Within hybrid DFT (HSE06), Ga2Al6N4Sb3As in Cm (+4.5% [010] uniaxial strain) is found to have a density of states within about 0.4 eV of the Fermi energy of 0.120 states/eV per atom. Within HSE06+D3(BJ), NbSn2PtSe8 in P2/m (remark: doubtful: the run may have ended in a false, metastable or unconverged electronic or spin state) is found to have a density of states within about 0.4 eV of the Fermi energy of 0.160 states/eV per atom. intermetallic VW2Pd12 in I4/m was studied in DFT (PBEsol), where its density of states within about 0.4 eV of the Fermi energy equals 0.810 states/eV per atom. Cu2CoGaSe4 in Fmm2 (spins parallel) was studied in DFT (r2SCAN), where its density of states within about 0.4 eV of the Fermi energy equals 0.385 states/eV per atom, its spin polarization ratio near the Fermi energy equals 32.76 % and its largest local spin magnetic moment μ_spin equals 2.138 Bohr magnetons. Within r²SCAN+rVV10, intermetallic CoIn2 in Fddd (pressure: 10 GPa) is found to have a density of states within about 0.4 eV of the Fermi energy of 0.798 states/eV per atom. Cd2GeSiAs4 in P1 was studied in DFT (r2SCAN), where its density of states within about 0.4 eV of the Fermi energy equals 0.175 states/eV per atom. intermetallic Zr2TiV6Mn3 in Immm (+0.5% [001] uniaxial strain) was studied in hybrid DFT (HSE06), where its density of states within about 0.4 eV of the Fermi energy equals 0.659 states/eV per atom, its total energy per atom referenced to zero strain equals 0.307 meV/atom and its axial stress under uniaxial loading (tensile positive) equals 1.378 GPa. Within DFT (PBEsol), Ba3Cu6SiGe2 in C2/m ((001) in-plane biaxial strain of +1.5%) is found to have a density of states within about 0.4 eV of the Fermi energy of 0.426 states/eV per atom and an average in-plane stress (tensile positive) of 2.726 GPa. the hafnium niobium tungsten carbide Hf2Nb2WC5 in R3m (ordered R3m structure with 10% unlike-atom pairs) was studied in DFT (r2SCAN), where its density of states within about 0.4 eV of the Fermi energy equals 0.293 states/eV per atom and its E − E(R3m order, 20% unlike pairs) equals 21.45 meV/atom. the silver mercury tin telluride Ag2HgSnTe4 in Amm2 was studied in PBEsol+D3(BJ), where its density of states within about 0.4 eV of the Fermi energy equals 0.357 states/eV per atom. Within AM05, the hafnium niobium fluoride HfNbF6 in P4/mmm (ordered P4/mmm structure with 67% unlike-atom pairs) is found to have a density of states within about 0.4 eV of the Fermi energy of 0.664 states/eV per atom and an energy per atom referenced to the Fm-3m atomic arrangement of -4.004 meV/atom. intermetallic Co5Pt2Pd in R3m (ferromagnetic configuration) was studied in DFT (PBEsol), where its density of states within about 0.4 eV of the Fermi energy equals 1.050 states/eV per atom, its spin polarization ratio near the Fermi energy equals -61.99 % and its largest local spin magnetic moment μ_spin equals 1.873 Bohr magnetons. Pt2S2SeTe in P21/m (pressure: 1 GPa) was studied in r²SCAN+D3(BJ), where its density of states within about 0.4 eV of the Fermi energy equals 0.222 states/eV per atom. intermetallic Pt9AuSn2 in P4/mmm was studied in DFT (r2SCAN), where its density of states within about 0.4 eV of the Fermi energy equals 0.754 states/eV per atom. the niobium cobalt platinum silicide Nb4CoPt3Si4 in Pm (fixed Nb4CoPt3Ge4 cell) was studied in DFT (PBEsol), where its density of states within about 0.4 eV of the Fermi energy equals 0.620 states/eV per atom. Within rev-vdW-DF2, Ti5S2Se8 in C2/m is found to have a density of states within about 0.4 eV of the Fermi energy of 0.360 states/eV per atom. Within mBEEF, Zr4S4Se3Te in P3m1 is found to have a density of states within about 0.4 eV of the Fermi energy of 0.226 states/eV per atom. the hafnium molybdenum tin sulfide HfMoSn2S8 in C2/m was studied in DFT (r2SCAN), where its density of states within about 0.4 eV of the Fermi energy equals 0.434 states/eV per atom. the manganese cadmium bismuth sulfide MnCd2Bi3S6 in C2/m was studied in DFT (LDA) (remark: not the ground state), where its density of states within about 0.4 eV of the Fermi energy equals 0.455 states/eV per atom, its spin polarization ratio near the Fermi energy equals 3.33 % and its largest local spin magnetic moment μ_spin equals 3.063 Bohr magnetons. Within hybrid DFT (HSE06), intermetallic Ni12AlAgCu2 in P-1 (under biaxial strain of +3% in the (010) plane, other dimensions fixed) is found to have a density of states within about 0.4 eV of the Fermi energy of 0.237 states/eV per atom, a spin polarization ratio near the Fermi energy of -3.16 % and a largest local spin magnetic moment μ_spin of 0.954 Bohr magnetons. Within r²SCAN+D3(BJ), Sb3InTe6 in R3m is found to have a density of states within about 0.4 eV of the Fermi energy of 0.125 states/eV per atom. Within DFT (r2SCAN), the titanium cobalt nickel germanide Ti2CoNiGe2 in Pmc21 (fixed Ti2CoIrGe2 cell) is found to have a density of states within about 0.4 eV of the Fermi energy of 0.736 states/eV per atom, a Voigt–Reuss–Hill shear modulus of 74.83 GPa, a VRH Young's modulus of 189.1 GPa, a VRH Poisson's ratio of 0.264, a speed of sound (longitudinal, polycrystalline) of 5.817 km s⁻¹ and a speed of sound (shear waves, polycrystal) of 3.297 km s⁻¹. Mo2IrNiSi2 in F-43m was studied in optPBE-vdW, where its density of states within about 0.4 eV of the Fermi energy equals 0.971 states/eV per atom. Within DFT (LDA), Zn6Te5Se in C2/m is found to have a density of states within about 0.4 eV of the Fermi energy of 0.423 states/eV per atom.